Simulation summary

Formula; Space group; System; Method; Remark; Result; measured
Ge2SiC; P-6m2; at p = 2 GPa; rev-vdW-DF2; -; theoretical E_g 0.00 eV; -
Zn3CdF8; Pm-3m; -; GGA-PBE; -; CBM effective mass 0.38 m0; -
AlGaNP; P3m1; -; SevenNet-l3i5 (machine-learned potential); -; V/N 15.4 A^3/atom; -
K3Cl2Br; P-3m1; biaxial ε_∥ = -2%, (0001) plane; SCAN; -; direction-averaged hole mass m_h (harmonic mean) 1.465 m0; -
ReNbSe2Te2; P3m1; -; vdW-DF-cx; doubtful; largest atomic spin magnetic moment 0.000 μ_B; -
europium zirconium titanium oxide Eu2ZrTiO6; P4/mmm; -; DFT-LDA; -; largest atomic spin magnetic moment 6.653 μ_B; -
HfZrS2Se2; Cm; -; GGA-PBE; -; direction-averaged hole mass m_h (harmonic mean) 0.293 m0; -
sapphire (Al2O3); -; at p = 2 GPa; HSE06@PBE; -; theoretical E_g (direct) 8.084 eV; Al2O3 (hR10, R-3c) at ambient pressure: band gap = 8.7 eV (ceramic, >99% purity)